Simulation summary

r2SCAN+rVV10 predicts that magnesium and tungsten co-doped o-Hf0.5Zr0.5O2 (Pbcn), dopant contents 6.25% Mg and 6.25% W of cation sites (no applied stress, one SQS realization with cell contents Hf14Zr14Mg2W2O64) has an effective number of nearest neighbors of Mg of 5.9, a mean bond length around Mg of 2.105 Å, an effective number of nearest neighbors of Hf of 5.7, a mean bond length around Hf of 2.073 Å, an effective number of nearest neighbors of Zr of 5.7 and a mean bond length around Zr of 2.091 Å.
r2SCAN+rVV10 gives the P21/c monoclinic phase of Hf0.25Zr0.75O2 with Mg dopants at 3.12% of cation sites and charge-neutralizing O vacancies at 1.56% of sites (no applied stress, one SQS realization with cell contents Zr24Hf7MgO63) an effective number of nearest neighbors of Mg of 5.8, a mean bond length around Mg of 2.122 Å, an effective number of nearest neighbors of Zr of 6.6, a mean bond length around Zr of 2.136 Å, an effective number of nearest neighbors of Hf of 6.8 and a mean bond length around Hf of 2.130 Å.
r2SCAN+rVV10 predicts that ZrO2:Mg (Pca2₁, 6.25% cation-site substitution, 3.12% of O sites vacant for charge balance) (in-plane lattice fixed to the polar phase's (001) plane at 0% biaxial strain, most stable orientation of this phase, one Zr30Mg2O62 special quasirandom structure) (remark: the best-oriented polar phase is strongly distorted) has an effective number of nearest neighbors of Mg of 5.4, a mean bond length around Mg of 2.077 Å, an effective number of nearest neighbors of Zr of 6.5, a mean bond length around Zr of 2.138 Å, an effective number of nearest neighbors of O of 3.4 and a mean bond length around O of 2.137 Å.